DFT results

- SnSb2Te in R3m, (0001) slab: r2SCAN+rVV10 surface energy σ 0.2 J/m²